Simulation summary

We ran N12 on InAl3PAs3 (11-20) (space group P3m1) (6.1 Å thin film) and found that its ionization energy is 5.15 eV.